DFT results

Crystal, Case, Theory, Remark, Result
"free-standing h-BN monolayer with one B vacancy, the 3 atoms bordering it swapped for O, plus one Cs adatom", activated state for permeation through the membrane, r2SCAN+rVV10, -, distance from the sheet's mid-plane 0.01 Å; Bader charge of Cs 0.83 e; Hirshfeld moment of Cs 0.04 μB; net spin moment 1 μB; shortest Cs-O distance 2.60 Å; shortest Cs-N distance 2.61 Å
"one Cu adatom on unsupported graphene with one missing C atom, under 2% biaxial tension", as adsorbed, r2SCAN+rVV10, this method missed its lab check, distance from the sheet's mid-plane 1.01 Å
one Cr atom on free-standing graphene with a six-atom hole (one ring) whose 6 rim atoms each carry one F, at the transition state for passing through, r2SCAN+rVV10, -, distance from the sheet's mid-plane 1.44 Å; Bader charge of Cr 1.04 e; Hirshfeld moment of Cr 3.96 μB; net spin moment 4 μB; shortest Cr-C distance 1.96 Å; shortest Cr-F distance 2.13 Å
single Pt adatom on free-standing pristine graphene under 4% biaxial tensile strain, activated state for permeation through the membrane, r2SCAN+rVV10, -, distance from the sheet's mid-plane 0.26 Å; Bader charge of Pt 0.49 e; Hirshfeld moment of Pt 0.00 μB; net spin moment 0 μB; shortest Pt-C distance 1.96 Å; deformation energy of the sheet 12.49 eV
single Hf adatom on a free-standing pristine 1T-TiS2 monolayer, activated state for permeation through the membrane, r2SCAN+rVV10, -, distance from the sheet's mid-plane 0.70 Å; Bader charge of Hf 1.97 e; shortest Hf-S distance 2.39 Å; shortest Hf-Ti distance 2.61 Å; deformation energy of the sheet 5.79 eV
one tungsten atom on an unsupported 1H-WS2 monolayer with two neighbouring columns of sulfur removed, activated state for permeation through the membrane, r2SCAN+rVV10, -, distance from the sheet's mid-plane 0.45 Å; Bader charge of W 0.82 e; Hirshfeld moment of W 0.01 μB; net spin moment 0 μB; shortest W-S distance 2.43 Å; shortest W-W distance 2.45 Å
"single Pd atom on freestanding single-vacancy (SV) graphene, one C atom removed", as adsorbed, r2SCAN+rVV10, this method missed its lab check, distance from the sheet's mid-plane 1.32 Å
Zn adatom on suspended graphene with a V4 vacancy (a C atom plus its three nearest neighbours), as adsorbed, r2SCAN+rVV10, this method missed its lab check, distance from the sheet's mid-plane 2.89 Å
"lone palladium (Pd) atom on free-standing pristine monolayer h-BN, lattice stretched 2% in both in-plane directions", activated state for permeation through the membrane, r2SCAN+rVV10, -, distance from the sheet's mid-plane 0.26 Å; Bader charge of Pd -0.03 e; Hirshfeld moment of Pd 0.00 μB; net spin moment 0 μB; shortest Pd-B distance 1.93 Å; shortest Pd-N distance 1.99 Å
Pd (single atom) / free-standing pristine 1L 1H-TaS2, activated state for permeation through the membrane, rev-vdW-DF2, -, distance from the sheet's mid-plane 0.12 Å; Bader charge of Pd -0.19 e; Hirshfeld moment of Pd 0.00 μB; net spin moment 0 μB; shortest Pd-S distance 2.33 Å; shortest Pd-Ta distance 2.54 Å
one Mg atom on a free-standing octahedral (1T) ZrS2 monolayer missing one S atom from the upper face and a nearest S atom from the lower face, as adsorbed, r2SCAN+rVV10, this method missed its lab check, distance from the sheet's mid-plane 1.98 Å
single Ru atom on freestanding 1H-phase MoSe2 monolayer with two Se vacancies on opposite faces at nearest sites, activated state for permeation through the membrane, r2SCAN+rVV10, -, distance from the sheet's mid-plane 0.00 Å; Bader charge of Ru -0.35 e; Hirshfeld moment of Ru 1.05 μB; net spin moment 2 μB; shortest Ru-Mo distance 2.27 Å; deformation energy of the sheet 3.17 eV
Bi adatom on free-standing 1H-MoSe2 monolayer with a Mo monovacancy, as adsorbed, r2SCAN+rVV10, this method missed its lab check, distance from the sheet's mid-plane 2.83 Å
one Co atom on free-standing graphene with a divacancy whose 4 rim atoms are each terminated by one H, activated state for permeation through the membrane, r2SCAN+rVV10, -, distance from the sheet's mid-plane 0.39 Å; Bader charge of Co 0.62 e; Hirshfeld moment of Co 0.51 μB; net spin moment 1 μB; shortest Co-H distance 1.48 Å; shortest Co-C distance 1.87 Å
"one Ta atom on free-standing monolayer 1T-HfS2 with two S vacancies, one in each face and as close as they can be", at the transition state for passing through, r2SCAN+rVV10, -, distance from the sheet's mid-plane 0.01 Å; Bader charge of Ta 0.04 e; shortest Ta-S distance 2.46 Å; shortest Ta-Hf distance 2.56 Å; deformation energy of the sheet 1.98 eV
Mn (single atom) / free-standing pristine 1L InSe, at its most stable site, r2SCAN+rVV10, -, distance from the sheet's mid-plane 0.12 Å; Bader charge of Mn 0.45 e; Hirshfeld moment of Mn 3.29 μB; net spin moment 3 μB; shortest Mn-Se distance 2.33 Å; shortest Mn-In distance 2.73 Å
one Cd atom on free-standing monolayer h-BN with a four-atom hole (one B and its three neighbours), at the transition state for passing through, r2SCAN+rVV10, -, distance from the sheet's mid-plane 0.00 Å; Bader charge of Cd 0.25 e; Hirshfeld moment of Cd 0.00 μB; net spin moment 0 μB; shortest Cd-B distance 2.42 Å; deformation energy of the sheet 0.84 eV
single Fe adatom on a free-standing pristine 1T-PtS2 monolayer, as adsorbed, r2SCAN+rVV10, this method missed its lab check, distance from the sheet's mid-plane 2.17 Å
single Hf atom on freestanding pristine hexagonal bilayer SiO2, as adsorbed, r2SCAN+rVV10, this method missed its lab check, distance from the sheet's mid-plane 2.71 Å
isolated Rh atom on suspended graphene with a 555-777 reconstructed double vacancy, activated state for permeation through the membrane, r2SCAN+rVV10, -, distance from the sheet's mid-plane 0.08 Å; Bader charge of Rh 0.60 e; shortest Rh-C distance 1.85 Å; deformation energy of the sheet 8.10 eV
one In atom on a free-standing octahedral (1T) HfS2 monolayer missing one S atom from the upper face and a nearest S atom from the lower face, as adsorbed, r2SCAN+rVV10, this method missed its lab check, distance from the sheet's mid-plane 2.85 Å
one yttrium atom on an unsupported 1H-MoS2 monolayer with two neighbouring columns of sulfur removed, as adsorbed, r2SCAN+rVV10, this method missed its lab check, distance from the sheet's mid-plane 2.39 Å
one Kr atom on free-standing monolayer h-BN with a four-atom hole (one N and its three neighbours) whose 6 rim atoms are replaced by O, in its physisorption well, r2SCAN+rVV10, -, distance from the sheet's mid-plane 2.50 Å; lateral distance from the defect's centre 0.02 Å; Bader charge of Kr 0.00 e; shortest distance from the guest Kr to the sheet's O 3.57 Å; largest displacement of an atom of the sheet 0.03 Å; net spin moment 0.00 μB
single Br atom on a pristine freestanding h-BN monolayer, where the atom lands, r2SCAN+rVV10, -, distance from the sheet's mid-plane 2.74 Å; Bader charge of Br -0.23 e; magnetic moment in the PAW sphere of Br 0.50 μB; shortest distance from the guest Br to the sheet's N 2.71 Å; largest displacement of an atom of the sheet 0.06 Å; net spin moment 1 μB
one Ir atom on suspended single-layer 1H-WSe2 with a vacancy cluster of one W plus its six nearest-neighbour Se atoms, as adsorbed, r2SCAN+rVV10, this method missed its lab check, distance from the sheet's mid-plane 0.00 Å
single Cu adatom on a free-standing h-BN monolayer containing a single B vacancy, activated state for permeation through the membrane, r2SCAN+rVV10, -, distance from the sheet's mid-plane 0.50 Å; Bader charge of Cu 1.04 e; Hirshfeld moment of Cu 0.00 μB; net spin moment 0 μB; shortest Cu-N distance 1.72 Å; deformation energy of the sheet 0.73 eV
"lone lithium (Li) atom on free-standing pristine monolayer h-BN, lattice stretched 2% in both in-plane directions", activated state for permeation through the membrane, r2SCAN+rVV10, -, distance from the sheet's mid-plane 0.06 Å; Bader charge of Li 0.80 e; Hirshfeld moment of Li 0.06 μB; net spin moment 1 μB; shortest Li-N distance 1.57 Å; shortest Li-B distance 1.68 Å
"isolated Al atom on suspended defect-free single-layer 2H-WSe2, strained 4% biaxially in tension", activated state for permeation through the membrane, r2SCAN+rVV10, -, distance from the sheet's mid-plane 1.83 Å; Bader charge of Al 2.01 e; Hirshfeld moment of Al 0.10 μB; net spin moment 1 μB; shortest Al-Se distance 2.23 Å; shortest Al-W distance 2.40 Å
one Ta atom on suspended single-layer 1H-WSe2 with a vacancy cluster of one W plus its six nearest-neighbour Se atoms, as adsorbed, r2SCAN+rVV10, this method missed its lab check, distance from the sheet's mid-plane 0.56 Å
Zn (single atom) / free-standing pristine 1L 1H-NbS2, activated state for permeation through the membrane, rev-vdW-DF2, -, distance from the sheet's mid-plane 0.44 Å; Bader charge of Zn 0.60 e; Hirshfeld moment of Zn 0.00 μB; net spin moment 0 μB; shortest Zn-S distance 2.21 Å; shortest Zn-Nb distance 2.64 Å
"single Zn atom on suspended monolayer h-BN with a six-atom nanopore (one ring missing), 6 rim atoms each saturated by one H", as adsorbed, r2SCAN+rVV10, this method missed its lab check, distance from the sheet's mid-plane 2.58 Å
single Re atom on freestanding 1H-phase WSe2 monolayer with two Se vacancies on opposite faces at nearest sites, at its most stable site, r2SCAN+rVV10, -, distance from the sheet's mid-plane 1.31 Å; Bader charge of Re -0.28 e; Hirshfeld moment of Re 0.47 μB; net spin moment 1 μB; shortest Re-W distance 2.38 Å; shortest Re-Se distance 2.78 Å